DFT results

* (110)-oriented LiCu₂Sn surface in #225: r2SCAN vacuum work function 4.21 eV
* Li₂In₄Se₄S in #164: r²SCAN+rVV10 net magnetization 0.00 Bohr magnetons per atom
* MnF₂ in #87, temperature: 300: Boltzmann equation in PET-OMat, on a structure that the potential relaxed and DFT didn't Tr(κ_L)/3 at 300 K (BTE, ML interatomic potential) 3.67 W m⁻¹ K⁻¹, lattice thermal conductivity along the most conductive direction at 300 K from the Boltzmann transport equation with a machine-learned potential 7.15 W m⁻¹ K⁻¹, Boltzmann-transport lattice thermal conductivity κ_l along the poorest-conducting direction at 300 K from a machine-learned force field 1.92 W m⁻¹ K⁻¹, ratio of κ_L along the most conductive direction to that along the least conductive at 300 K (Boltzmann transport, ML interatomic potential) 3.72, isotropic average of κ_l at 300 K in the absence of isotopic disorder (MLFF-based Boltzmann transport calculation) 3.67 W m⁻¹ K⁻¹, average fractional linewidth Γ/ω at T = 300 K from the phonon BTE with an ML potential 3.35 %; vs lab value: MnF2 (P42/mnm): thermal conductivity = 7.7 W/(m K) (single crystal, along a, 300 K)
* KBaSb in F-43m: r2SCAN bulk modulus B_0 21 GPa
* HfSnO₄ in #15: DD-r²SCANH with spin-orbit coupling difference between the lowest direct and fundamental band gaps (E_dir − E_g) in DD-r2SCANH 0.11 eV
* Zn₂(BF₄)As in #122: r²SCAN+rVV10 V/N 17.0 Å^3/atom
* (001)-oriented RuBe₃ surface in #14: r2SCAN E_surf 2.96 J/m²
* ordered Mg₀.₅Cd₀.₅S in #26: HSE06 calculated VBM–CBM gap 3.25 eV
* Be₃GeP₂S₂ in #115, temperature: 300: Boltzmann equation in r²SCAN directionally averaged lattice contribution to the thermal conductivity at 300 K (DFT, r2SCAN) 54.2 W m⁻¹ K⁻¹, smallest principal value of the lattice thermal conductivity tensor at 300 K from the Boltzmann transport equation with r²SCAN 26.89 W m⁻¹ K⁻¹, lattice thermal conductivity anisotropy ratio κ_max/κ_min at 300 K (BTE, r2SCAN) 2.53, ⟨Γ/ω⟩ (phonon BTE, r2SCAN, 300 K) 0.35 %, r2SCAN BTE coherent share of κ_lat at 300 K 0.18 %
* (101)-oriented Pt₂AlSi₃ surface in #115: r2SCAN E_surf 1.09 J/m²
* RbSrFe4P4 in P4/mmm: r²SCAN, with independent particles thin-film extinction coefficient (k) at λ = 365 nm 1.70, film n at 365 nm 1.91
* Zn₇Ga₂₄O₄N₂₆ in #44: HSE06 calculated E_g^dir 2.21 eV
* LiGa₃ in #136: r2SCAN ρ 5.14 g/cm³, E_hull (compound itself excluded from the hull) 306 meV atom⁻¹, cohesive energy (E_coh) 2.47 eV per atom, electronic DOS g(E_F) 0.33 per eV per atom
* Ga3GeCN3 in Pmn21: r2SCAN net magnetization 0.00 Bohr magnetons per atom
* ordered Sr₀.₅Ca₀.₅NiH₃ in #225, spin-orbit: if heavy: r2SCAN electrical resistivity due to phonon scattering at 300 K in the direction of highest conductivity (r²SCAN plus any spin-orbit coupling correction) 4.54 μΩ-cm, maximum-to-minimum directional resistivity ratio from r2SCAN with any spin-orbit coupling correction 1.00, ρ_ph(77 K) from Ziman's formula (r2SCAN, with any SOC correction) 0.18 μΩ-cm, temperature coefficient of resistivity (TCR) due to electron-phonon scattering at 300 K 0.737 % per K, Drude relaxation time at 300 K (r2SCAN, with any spin-orbit correction) 42.4 fs, plasma frequency ω_p (r²SCAN, with any spin-orbit correction) 5.04 eV
* Be₂VN₃ in #9: r2SCAN ΔH_f -1.09 eV per atom